Simulation summary

- rhombohedral BaPd12Si6 [R-3m]: r²SCAN compression modulus 117 GPa
- tetragonal Sr3TiIrO7 [I4mm]: HSE maximum magnitude of the atomic-sphere moment μ(Ir) 0.48 μB, maximum magnitude of the atomic-sphere moment μ(O) 0.16 μB